Computed values

compound; system; theory; remark; core-level Hf 4f7/2 binding-energy shift (relative to the substrate's own line) [eV]; initial-state part of the Hf 4f7/2 shift (relative to the substrate's own line) [eV]; final-state (screening) part of the Hf 4f7/2 shift (relative to the substrate's own line) [eV]
clean monoclinic HfO2(001) slab; "surface Hf atom (bonded to 6 O; 0.8 Å below the adsorbate-free surface's top heavy atom) beside intact adsorbed CHF3, at a coverage of 0.95/nm²"; r2SCAN ΔSCF on r2SCAN+rVV10 geometries; "its lab check passed, but had no case like this; the surface is metastable, as it has a lower form; a bond of the surface opens; less sure for a transition metal in a compound"; -0.21; -0.39; 0.18